Calculated properties

Formula; Space group; Case; Functional; Remark; Specific surface energy [J/m2]; measured
NiPd₂CuAu₄ (100); P4/mmm, No. 123; -; DFT (PBEsol); -; 1.58; -
alumina (211); Pbcn, No. 60; -; r2SCAN meta-GGA; -; 1.84; Al2O3 (phase not stated): mean surface energy 0.905 J/m² (face)
NaBaMnTaO₆ (311); F4̄3m, No. 216; -; r2SCAN meta-GGA; perhaps lowered by a distortion; 1.46; -
Sm6Fe2Ga; Immm; (011) surface; r2SCAN meta-GGA; -; 1.06; -
strontium carbonate (112); C2/c, No. 15; -; r2SCAN meta-GGA; perhaps lowered by a distortion; 0.06; -
MgMn2N2; C2/m; (11-1) surface; r2SCAN meta-GGA; -; 1.69; -
TaCo6Zn; Fm-3m; (110) surface; r2SCAN meta-GGA; -; 2.49; -
CuAu₃Te₄ (101̄); C2/m, No. 12; -; r2SCAN+rVV10; perhaps lowered by a distortion; 0.31; -
NaLiHgO2; Cccm; (111) surface; r2SCAN meta-GGA; -; 0.27; -
VCrCo2Si2; P21/m; (101) surface; DFT (PBEsol); -; 2.89; -
Na₂CoAlO₄ (011̄5); R3̄m, No. 166; spin polarisation off; r2SCAN meta-GGA; -; 1.24; -
MgBe₈C₃N₂ (103); I4̄m2, No. 119; -; r2SCAN meta-GGA; may be polar; 1.83; -
BaTi₂Te₄ (311̄); C2/m, No. 12; -; r2SCAN meta-GGA; -; 0.28; -
orthorhombic gadolinium molybdate (111); -; -; r2SCAN meta-GGA; -; 0.54; -
NbV4CrAu2; P-4m2; (210) surface; r2SCAN meta-GGA; -; 2.27; -
PaMn₂GaGe (103); I4mm, No. 107; -; r2SCAN meta-GGA; -; 1.39; -
K₅AgO₂S (201); P4/mmm, No. 123; -; r2SCAN+rVV10; may be polar; 0.40; -
Y₂Co₃Ru (011̄2); R3̄m, No. 166; -; r2SCAN meta-GGA; -; 1.76; -
Lu₂Ta₃ReRu₈OsSn₅ (130); P1, No. 1; -; r2SCAN meta-GGA; -; 2.13; -
GaSe; Pbca; (011) surface; r2SCAN+rVV10; -; 0.53; -
Rb₃K₄Mg₈Ga₈(NO)F₄₈·H₂O (11̄1); P1, No. 1; -; r2SCAN meta-GGA; -; 0.52; -
AgZn2InS4; I-42m; (101) surface; r2SCAN meta-GGA; -; 0.52; -
Zn₂BeWN₄ (112); I4̄, No. 82; -; r2SCAN meta-GGA; -; 1.52; -
Co₃Ni (101̄0); P6₃/mmc, No. 194; -; r2SCAN meta-GGA; -; 2.44; -